Simulation summary

Compound  Case  Theory  Remark  Activation barrier (from the adsorbed state) [eV]  Transition-state energy (relative to the separated reactants) [eV]  Reverse barrier [eV]
(0001)-oriented α-quartz (SiO2) with 9.7 × 10¹⁴ geminal surface hydroxyls per cm²  etch step (*O)2SiF2 + SF4(g) → (*O)SiF3 + *OSF3 (SF4 breaking the Si-O back bond), 1.44 nm² surface cell  RPBE//r2SCAN+rVV10  r2SCAN+rVV10 missed its lab check on barriers  3.19  3.10  0.30